First-principles data

- dried a-SiO₂ with strained, exposed Si sites and 1.4 free OH/nm², reaction SiMe3(NMe2) → SiMe3* + NMe2* (opening one of the surface's Si-O bonds; SiMe3(NMe2) = (dimethylamino)trimethylsilane), in-plane cell area 1.45 nm²: HSE06-D3(BJ)//r²SCAN+rVV10 (remark: not checked against measurements; one patch of a glass that a learned potential made; the slab has a lower form) reaction energy to the adsorbed products, relative to the separated reactants -3.78 eV
- amorphous In-Ga-Zn oxide (In:Ga:Zn = 1:3:2), O atom (of a hydroxyl; neighbours Ga at 1.99 Å (which has 5 O), Ga at 2.00 Å (4 O), In at 2.44 Å (6 O); H at 0.970 Å; 0.97 Å from the defect) at interstitial H (charge +1; as a hydroxyl; nearest metals Ga at 2.5 Å, Ga at 2.6 Å, In at 2.9 Å, In at 3.3 Å and Zn at 3.5 Å): LAK with a full core hole on r²SCAN geometries (remark: such values missed their lab check; a learned potential made the glass) O K-edge XANES onset shift (same atom, with defect minus without) 1.55 eV, O K-edge XANES centroid shift (same atom, with defect minus without) 0.67 eV
- hawleyite (CdS), As substituting for Cd, best-case growth conditions for incorporation, μ_As = 0 eV and μ_Cd = -1.28 eV with the elemental standard states as zero: r²SCAN with HSE06 band edges (remark: an unsure finite-size correction; not checked against measurements) formation energy in the +3 charge state with the Fermi level at the valence band maximum -0.51 eV
- freestanding (001)-oriented Hf₀.₅Zr₀.₅O₂ thin film 6 cation layers thick, cut from the ferroelectric orthorhombic Pca2_1 phase, polar c axis, alternating Hf and Zr planes, 4 H₂O adsorbed on each surface per 26 Å² cell, surfaces labeled by the as-cut polarization: HSE06 on r²SCAN+rVV10 geometries (remark: not checked against measurements; the film left that phase as it relaxed, and what it became depends on the search) surface excess energy per unit area relative to the parent crystal and gaseous H₂O at 0 K, averaged over both sides -0.814 J m-2, energy with respect to the bulk monoclinic (P21/c) phase and isolated H₂O at 0 K -156.7 meV per cation
- non-defect Zn-O bond near the interface of a-InGa₃Zn₂O₈ covered by a-HfO₂, 0.3 Å into the amorphous HfO2 from interface 1, total charge 0, reaction: Zn-O + H2 → Zn-H + H-O: r²SCAN (remark: one path at one site in one model; the bonds that change differ from those named; not checked against measurements) energy change from the isolated neutral site and gaseous H₂ to the initial state 0.72 eV, apparent reaction barrier measured from the isolated neutral site and gaseous H₂ 0.78 eV
- cyclo[CH(CH3)CH2CH2CH2CH2] adsorbed on Sc/Si-terminated ScSi(010) (axes c < a < b): detailed balance with unit sticking on optB88-vdW//rev-vdW-DF2 (remark: the same calculation in rev-vdW-DF2 missed its lab check on binding energies) log10 of the desorption rate constant in s⁻¹ at 200 °C 9.9, log10 of the desorption rate constant in s⁻¹ at 300 °C 11.1, log10 of the desorption rate constant in s⁻¹ at 400 °C 11.9
- GeH₄ adsorbed on hydroxylated m-ZrO₂(-111), 4.5 bridging OH nm⁻², molecular adsorption, coverage 0.75 nm⁻²: r²SCAN+rVV10 deformation energy of the substrate 0.01 eV, adsorbate distortion energy 0.01 eV, adsorbate-surface interaction energy relative to the deformed fragments -0.43 eV, nonlocal dispersion component of E_ads -0.21 eV, ΔZPE_ads 0.04 eV, highest harmonic wavenumber of the adsorbate 2206 cm^-1
- a-InGaZnO (In:Ga:Zn = 1:1:4), hydroxyl's O at interstitial H (charge +1): r²SCAN ΔSCF (remark: a learned potential made the glass; without the cell's charged background, about 0.2 eV higher per unit of positive charge; some sites include a lasting rearrangement of the glass) O 1s BE shift vs. the defect-free film's O mean (average of 15 sites) 1.45 eV, O 1s binding energy minus its mean over O atoms in the defect-free film, lowest of 15 sites 0.24 eV, O 1s binding energy minus its mean over O atoms in the defect-free film, highest of 15 sites 2.07 eV, average O 1s BE shift for the 3 sites with 1 Ga and 2 Zn nearest neighbors (vs. the O mean in the defect-free film) 1.70 eV, average O 1s BE shift for the 4 sites with 1 In and 2 Zn nearest neighbors (vs. the O mean in the defect-free film) 1.64 eV, O 1s core-level shift (CLS) averaged over the 3 sites with 3 Zn as bonded neighbours and referenced to the mean O binding energy in the defect-free film 1.25 eV